{"formula": "In2Al5P3As4", "sg": "R3m", "case": "at 3 GPa", "xc": "DFT-r2SCAN", "conduction-band effective mass [m0]": 0.33}
{"formula": "tetragonal CaAgTeF", "sg": "P4/nmm, tetragonal", "case": "-0.5% [001] uniaxial strain", "xc": "DFT-PBEsol", "conduction-band effective mass [m0]": 0.22}
{"formula": "triclinic C₂₀H₂₄N₄O₁₀", "sg": "P1̄, triclinic", "xc": "r2SCAN+rVV10", "remark": "doubtful", "conduction-band effective mass [m0]": 5.14}
{"formula": "tetragonal Ga₄AlAs₅", "sg": "I4̄, tetragonal", "case": "+1.5% biaxial (001) strain at constant perpendicular cell length", "xc": "DFT-PBEsol", "conduction-band effective mass [m0]": 0.03}